First-principles data

[PBEsol] interstitial H at the Σ3 (111)[1-10] symmetric tilt grain boundary in diamond-cubic Si, charge 0, one solute atom per 1.16 nm² (remark: not checked against measurements): solute trapping energy at the most stable trap site relative to an interstitial site in bulk Si, negative if trapped = -0.05 eV